PBEsol+D3(BJ) run on rhombohedral HgZnSeTe (space group #160) finished: E_f = -0.15 eV/atom